[r2SCAN meta-GGA] interstitial H in amorphous In-Ga-Zn oxide (In:Ga:Zn = 1:4:1), Fermi level at the conduction band minimum, against ½H2 (remark: a learned potential made the glass; not checked against measurements): σ(E_f) over sites, q = +1 = 0.25 eV, standard deviation of E_form across sites for q = -1 (only the hydride included at q = -1) = 0.40 eV
[DD-PBE0] interstitial H in loosely packed, low-density amorphous InGaZnO4 (5.53 g/cm³), EF = E_CBM, μ = ½E(H2) (remark: a learned potential made the glass; not checked against measurements; some of its traps are shallow in r2SCAN, and may ionise in a larger cell): σ(E_f) over sites, q = -1 = 0.38 eV
[r2SCAN meta-GGA] oxygen vacancy in 3:1:2 amorphous In-Ga-Zn oxide (In:Ga:Zn cation ratio), EF = E_CBM, μ = ½E(O2) (remark: a learned potential made the glass; not checked against measurements): σ(E_f) over sites, q = +2 = 0.57 eV
[HISS] one H atom captured by and sitting in an O vacancy of amorphous Ga2O3, Fermi level at the conduction-band minimum, relative to ½O2 and ½H2 (remark: a learned potential made the glass; not checked against measurements): σ(E_f) over sites, q = +1 = 0.47 eV, σ(E_f) over sites, q = -1 = 0.45 eV
[HSE06 (relaxed in HSE06)] oxygen vacancy in amorphous In–Ga–O (In:Ga = 1:1), EF = E_CBM, μ = ½E(O2) (remark: a learned potential made the glass; not checked against measurements): σ(E_f) over sites, q = +2 = 0.76 eV
[DD-PBE0] chlorine substituting for oxygen in amorphous indium gallium zinc oxide (In:Ga:Zn = 2:1:1), Fermi level at the conduction-band minimum, relative to ½Cl2 and ½O2 (remark: a learned potential made the glass; not checked against measurements): σ(E_f) over sites, q = +1 = 0.49 eV
[HISS] one H substituting for O in amorphous In-Ga-Zn oxide (In:Ga:Zn = 2:1:2), Fermi level at the conduction-band minimum, relative to ½O2 and ½H2 (remark: a learned potential made the glass; not checked against measurements; some of its traps are shallow in r2SCAN, and may ionise in a larger cell): σ(E_f) over sites, q = -1 = 0.53 eV
[r2SCAN meta-GGA] H interstitial in 2:3:1 (In:Ga:Zn) amorphous In-Ga-Zn oxide, EF = E_CBM, μ = ½E(H2) (remark: a learned potential made the glass; not checked against measurements): σ(E_f) over sites, q = +1 = 0.24 eV, standard deviation of E_form across sites for q = -1 (only the hydride included at q = -1) = 0.33 eV
[HISS] nitrogen-on-oxygen substitutional defect in In2O3 (amorphous), Fermi level at the conduction-band minimum, relative to ½N2 and ½O2 (remark: a learned potential made the glass; not checked against measurements, and a related check on crystals missed; a single hole may be bound too weakly): σ(E_f) over sites, q = 0 = 0.33 eV
[HSE06 hybrid DFT] O vacancy with two H inside, in amorphous InGaZnO (cation ratio In:Ga:Zn = 2:1:3), Fermi level at the conduction-band minimum, relative to ½O2 and ½H2 (remark: a learned potential made the glass; not checked against measurements): σ(E_f) over sites, q = +2 = 0.55 eV, σ(E_f) over sites, q = 0 = 0.49 eV
[DD-PBE0] amorphous indium gallium oxide (1:2 In:Ga) with one O replaced by Cl, Fermi level at the conduction-band minimum, relative to ½Cl2 and ½O2 (remark: a learned potential made the glass; not checked against measurements; some of its traps are shallow in r2SCAN, and may ionise in a larger cell): σ(E_f) over sites, q = -1 = 0.65 eV
[r2SCAN meta-GGA] oxygen vacancy in 5:1:3 amorphous In-Ga-Zn oxide (In:Ga:Zn cation ratio), EF = E_CBM, μ = ½E(O2) (remark: a learned potential made the glass; not checked against measurements): σ(E_f) over sites, q = +2 = 0.54 eV
[r2SCAN meta-GGA] O interstitial in 1:2:1 (In:Ga:Zn) amorphous In-Ga-Zn oxide, EF = E_CBM, μ = ½E(O2) (remark: a learned potential made the glass; not checked against measurements, and a related check on crystals missed): σ(E_f) over sites, q = 0 = 0.19 eV, σ(E_f) over sites, q = -2 = 0.36 eV
[HSE06 (relaxed in HSE06)] fluorine substituting for oxygen in amorphous indium gallium zinc oxide (In:Ga:Zn = 4:2:3), Fermi level at the conduction-band minimum, relative to ½F2 and ½O2 (remark: a learned potential made the glass; not checked against measurements; some of its traps are shallow in r2SCAN, and may ionise in a larger cell): σ(E_f) over sites, q = -1 = 0.46 eV
[DD-PBE0] one H substituting for O in amorphous In-Ga-Zn oxide (In:Ga:Zn = 1:1:2), Fermi level at the conduction-band minimum, relative to ½O2 and ½H2 (remark: a learned potential made the glass; not checked against measurements; some of its traps are shallow in r2SCAN, and may ionise in a larger cell): σ(E_f) over sites, q = -1 = 0.54 eV
[r2SCAN meta-GGA] N on O's site in amorphous In-Zn oxide (In:Zn = 1:1), Fermi level at the conduction band minimum, against ½N2 and ½O2 (remark: a learned potential made the glass; not checked against measurements, and a related check on crystals missed): σ(E_f) over sites, q = +1 = 0.36 eV, σ(E_f) over sites, q = -1 = 0.17 eV
[HISS] interstitial H in amorphous In-Ga-Zn oxide (In:Ga:Zn = 1:3:6), Fermi level at the conduction band minimum, against ½H2 (remark: a learned potential made the glass; not checked against measurements; some of its traps are shallow in r2SCAN, and may ionise in a larger cell): σ(E_f) over sites, q = -1 = 0.49 eV
[HSE06 hybrid DFT] oxygen vacancy in amorphous In–Zn–O (In:Zn = 1:3), EF = E_CBM, μ = ½E(O2) (remark: a learned potential made the glass; not checked against measurements; some of its traps are shallow in r2SCAN, and may ionise in a larger cell): σ(E_f) over sites, q = 0 = 0.34 eV
[HSE06 hybrid DFT] oxygen vacancy in amorphous In–Zn–O (In:Zn = 1:2), EF = E_CBM, μ = ½E(O2) (remark: a learned potential made the glass; not checked against measurements): σ(E_f) over sites, q = +2 = 0.67 eV
[HSE06 (relaxed in HSE06)] amorphous indium gallium oxide (In:Ga = 3:1 in atomic ratio) with interstitial chlorine, EF = E_CBM, μ = ½E(Cl2) (remark: a learned potential made the glass; not checked against measurements): σ(E_f) over sites, q = -1 = 0.27 eV
[r2SCAN meta-GGA] an O vacancy holding one H in amorphous In-Zn oxide (In:Zn = 1:5), Fermi level at the conduction band minimum, against ½O2 and ½H2 (remark: a learned potential made the glass; not checked against measurements): σ(E_f) over sites, q = +1 = 0.32 eV
[HSE06 (relaxed in HSE06)] chlorine substituting for oxygen in amorphous indium gallium zinc oxide (In:Ga:Zn = 10:1:1), Fermi level at the conduction-band minimum, relative to ½Cl2 and ½O2 (remark: a learned potential made the glass; not checked against measurements; the sites that gave a value needn't be typical; some sites trap no further electrons; some of its traps are shallow in r2SCAN, and may ionise in a larger cell): σ(E_f) over sites, q = -1 = 0.56 eV
[r2SCAN meta-GGA] single H trapped at an O vacancy in amorphous In–Ga–O with an In:Ga cation ratio of 1:5, Fermi level at the conduction-band minimum, relative to ½O2 and ½H2 (remark: a learned potential made the glass; not checked against measurements): σ(E_f) over sites, q = +1 = 0.35 eV
[DD-PBE0] interstitial Cl in amorphous In-Ga-Zn oxide (In:Ga:Zn = 3:2:1), Fermi level at the conduction band minimum, against ½Cl2 (remark: a learned potential made the glass; not checked against measurements): σ(E_f) over sites, q = -1 = 0.45 eV
[HSE06 hybrid DFT] O vacancy occupied by two H in amorphous In-Zn oxide with In:Zn = 2:1, Fermi level at the conduction-band minimum, relative to ½O2 and ½H2 (remark: a learned potential made the glass; not checked against measurements): σ(E_f) over sites, q = +2 = 0.34 eV, σ(E_f) over sites, q = 0 = 0.30 eV
[DD-PBE0] nitrogen substituting for oxygen in amorphous indium gallium zinc oxide (In:Ga:Zn = 5:1:6), Fermi level at the conduction-band minimum, relative to ½N2 and ½O2 (remark: a learned potential made the glass; not checked against measurements, and a related check on crystals missed; a single hole may be bound too weakly): σ(E_f) over sites, q = 0 = 0.23 eV
[HSE06 hybrid DFT] Cl interstitial in 2:2:1 (In:Ga:Zn) amorphous In-Ga-Zn oxide, EF = E_CBM, μ = ½E(Cl2) (remark: a learned potential made the glass; not checked against measurements): σ(E_f) over sites, q = -1 = 0.55 eV
[HSE06 (relaxed in HSE06)] N on O's site in amorphous In-Ga-Zn oxide (In:Ga:Zn = 4:1:1), Fermi level at the conduction band minimum, against ½N2 and ½O2 (remark: a learned potential made the glass; not checked against measurements, and a related check on crystals missed): σ(E_f) over sites, q = 0 = 0.20 eV, σ(E_f) over sites, q = -1 = 0.24 eV
[HSE06 (relaxed in HSE06)] amorphous gallium zinc oxide (1:5 Ga:Zn) with one O replaced by N, Fermi level at the conduction-band minimum, relative to ½N2 and ½O2 (remark: a learned potential made the glass; not checked against measurements, and a related check on crystals missed): σ(E_f) over sites, q = +1 = 0.58 eV, σ(E_f) over sites, q = 0 = 0.17 eV, σ(E_f) over sites, q = -1 = 0.28 eV
[HISS] an O vacancy holding one H in amorphous In-Zn oxide (In:Zn = 5:1), Fermi level at the conduction band minimum, against ½O2 and ½H2 (remark: a learned potential made the glass; not checked against measurements): σ(E_f) over sites, q = +1 = 0.34 eV